First-principles data

CaMn2I6 in C2/m
functional: DFT-HSE06
net μ_spin per cell: 30 Bohr magnetons
maximum spin magnetic moment on a single atom: 4.707 Bohr magnetons

CdAl2SnO6 in R3, neutral Sn vacancy, 40-atom cell
functional: DFT-PBEsol
net μ_spin per cell: 4 Bohr magnetons
maximum spin magnetic moment on a single atom: 0.435 Bohr magnetons

Sr4Sn2PO7 in Cmm2, distant dopant pair
functional: PBEsol+SOC
remark: doubtful: the moment doesn't fit the electron count, so bands are partly filled on this k-mesh
net μ_spin per cell: 0.860 Bohr magnetons
maximum spin magnetic moment on a single atom: 0.114 Bohr magnetons
magnitude of the largest atomic orbital magnetic moment: 0.002 Bohr magnetons

In2STe2 in Cm, neutral vacant In site, 35-site supercell
functional: DFT-HSE06
net μ_spin per cell: 1 Bohr magnetons
maximum spin magnetic moment on a single atom: 0.307 Bohr magnetons

PrTeCl in P4/nmm, Se substituting for Cl, 25% Se doping
functional: DFT-PBEsol
remark: doubtful
net μ_spin per cell: 7.223 Bohr magnetons
maximum spin magnetic moment on a single atom: 1.926 Bohr magnetons

ZrRhAs in F-43m, neutral Rh self-interstitial, 24-site supercell
functional: PBEsol+SOC
net μ_spin per cell: 0.993 Bohr magnetons
maximum spin magnetic moment on a single atom: 0.451 Bohr magnetons
magnitude of the largest atomic orbital magnetic moment: 0.050 Bohr magnetons

orthorhombic silicon(IV) selenide, Ir substituting for Si, substituted fraction x = 1/12
functional: DFT-r2SCAN
net μ_spin per cell: 1 Bohr magnetons
maximum spin magnetic moment on a single atom: 0.433 Bohr magnetons

C2A (Ca2Al2O5) in Ima2, Ge substituting for Al (4-fold site), substituted fraction x = 1/8
functional: DFT-r2SCAN
net μ_spin per cell: 1 Bohr magnetons
maximum spin magnetic moment on a single atom: 0.174 Bohr magnetons

Ga4Al3P4As3 in R3m, Pb substituting for Al (site 3 of 3), substituted fraction x = 1/9
functional: DFT-r2SCAN
remark: doubtful: the k-mesh, or the interpolation on it, may be too coarse
net μ_spin per cell: 0.249 Bohr magnetons
maximum spin magnetic moment on a single atom: 0.031 Bohr magnetons

Mg2Al2Se5 in P-3m1, Zn substituting for Al, 1 in 8
functional: DFT (LDA)
remark: doubtful
net μ_spin per cell: 0.000 Bohr magnetons
maximum spin magnetic moment on a single atom: 0.000 Bohr magnetons

CsAlTe3 in P21/c, Ba substituting for Cs, substituted fraction x = 1/8
functional: DFT-r2SCAN
net μ_spin per cell: 1 Bohr magnetons
maximum spin magnetic moment on a single atom: 0.276 Bohr magnetons

γ-magnesium orthogermanate, Br substituting for O, substituted fraction x = 1/32
functional: TASK
net μ_spin per cell: 1 Bohr magnetons
maximum spin magnetic moment on a single atom: 0.334 Bohr magnetons

Zr2TiSiO8 in Cmm2, Bi substituting for Zr (site 1 of 2), substituted fraction x = 1/8
functional: TM
net μ_spin per cell: 1 Bohr magnetons
maximum spin magnetic moment on a single atom: 0.198 Bohr magnetons

YZnGeN3 in Cc, Ga substituting for Ge, 1 in 6
functional: r2SCAN+D3(BJ)-ATM
net μ_spin per cell: 1 Bohr magnetons
maximum spin magnetic moment on a single atom: 0.376 Bohr magnetons

Ba2GaNbO6 in P4/mmm, neutral vacant Nb site, 40-site supercell
functional: DFT-PBEsol
net μ_spin per cell: 5 Bohr magnetons
maximum spin magnetic moment on a single atom: 0.478 Bohr magnetons

KSrBr3 in R-3, Se substituting for Br, 16.7% Se doping
functional: MS1
net μ_spin per cell: 1 Bohr magnetons
maximum spin magnetic moment on a single atom: 0.526 Bohr magnetons